Crystal & Space group & System & Theory & Remark & Ionization energy [eV] & measured \\
\hline
BN & - & 2D sheet & HSEsol & - & 6.8 & - \\
(11$\bar{2}$0)-oriented AlGaPSb surface & R3m & t$_{film}$ = 8.3 Å & PBEsol & - & 5.0 & - \\
ordered In$_{0.5}$Ga$_{0.5}$S & P$\bar{3}$m1 & 2D sheet, 2L & PBE0@PBE & - & 6.8 & - \\
(11$\bar{2}$0)-oriented ordered AlP$_{0.5}$As$_{0.5}$ surface & R3m & t$_{film}$ = 15.8 Å & LDA & - & 5.6 & - \\
(100)-oriented GaIn$_2$Sb$_3$ surface & Imm2 & t$_{film}$ = 9.0 Å & AM05 & - & 4.4 & - \\
TlTaS3 & Pnma & (010) surface, 6.9 Å film & r2SCAN & - & 6.3 & - \\
(11$\bar{2}$0)-oriented MgGePAs surface & R3m & t$_{film}$ = 4.0 Å & PBEsol & - & 5.5 & - \\
GaAl4P5 & I-4m2 & (100) surface, 7.8 Å film & PBE & - & 5.7 & - \\
(100)-oriented ordered Zr$_{0.5}$Ti$_{0.5}$O$_2$ surface & Pmma & t$_{film}$ = 5.8 Å & PBEsol & - & 6.4 & - \\
marcasite-type FeSe2 & Pnnm & (010) surface, 14.5 Å film & HSE06 & doubtful & 5.5 & - \\
(110)-oriented LiI surface & Fm$\bar{3}$m & t$_{film}$ = 4.3 Å & PBEsol+D3(BJ) & - & 5.8 & LiI (Fm-3m): ionisation energy 7.3 eV (photoemission threshold) \\
Bi$_2$Te$_3$ & R$\bar{3}$m & 2D sheet, 2L & LDA & - & 5.0 & Bi2Te3 (R-3m): ionisation energy 5.3 eV (photoemission threshold) \\
InAlAsSb & P3m1 & (11-20) surface, 10.8 Å film & PBE & - & 5.0 & - \\
Bi$_2$Sb$_2$Se$_3$Te$_3$ & - & 2D sheet & LDA & - & 5.6 & - \\
(11$\bar{2}$0)-oriented CuPt-type GaAs$_{0.5}$Sb$_{0.5}$ surface & - & t$_{film}$ = 4.2 Å & PBE & - & 5.0 & - \\
paraguanajuatite (Bi$_2$Se$_3$) & - & 2D sheet, 2L & r2SCAN+D3(BJ) & - & 5.8 & - \\
SiS$_2$ & P2$_1$/c & 2D sheet, 2L & PBE+D3 & - & 6.2 & - \\
(11$\bar{2}$0)-oriented Ga$_2$SbBi surface & R3m & t$_{film}$ = 8.9 Å & PBEsol & - & 4.3 & - \\
PbSnS2 & - & sheet & PBEsol & doubtful & 4.0 & - \\
(010)-oriented Ta$_2$O$_5$ surface & Cmmm & t$_{film}$ = 6.4 Å & LDA & - & 5.9 & - \\
(10$\bar{1}$0)-oriented wurtzite CdTe surface & - & t$_{film}$ = 12.1 Å & PBE & - & 5.3 & CdTe (phase not stated): ionisation energy 5.78 eV (photothreshold) \\
(010)-oriented ordered Ga$_{0.5}$Al$_{0.5}$N surface & Cm & t$_{film}$ = 4.8 Å & HSE06@PBE & - & 6.3 & - \\
ZrSSe & P3m1 & sheet, 1 layer & PBE+D3(BJ) & - & 5.8 & - \\
(11$\bar{2}$0)-oriented ZnSiN$_2$ surface & R3m & t$_{film}$ = 7.6 Å & PBEsol+D3(BJ) & - & 5.6 & - \\
Janus SnSSe & - & 2D sheet, 1-layer slab & HSE06@PBE & doubtful & 6.4 & - \\
ordered W$_{0.5}$Mo$_{0.5}$S$_2$ & Pm & 2D sheet, 1-layer slab & r2SCAN+rVV10 & - & 6.0 & - \\
(0001)-oriented hexagonal-diamond Ge surface & - & 6.7 Å layer with hydrogen surface passivation & rSCAN & - & 4.8 & - \\
NaNO2 & Imm2 & (100) surface, 3.5 Å film & LAK & - & 6.1 & - \\
ReVS3Te & Pmn21 & sheet, 1 layer & PBE+D3(BJ) & doubtful & 4.6 & - \\
AlGaCl6 & - & Pb substituting for Ga in a sheet, 1 in 4 & PBE & - & 6.8 & - \\
(11$\bar{2}$0)-oriented Pt$_2$Ti$_2$GeSi surface & R3m & t$_{film}$ = 8.3 Å & AM05 & - & 3.9 & - \\
(11$\bar{2}$0)-oriented Ba$_2$PCl surface & R$\bar{3}$m & t$_{film}$ = 9.2 Å & PBEsol & - & 3.0 & - \\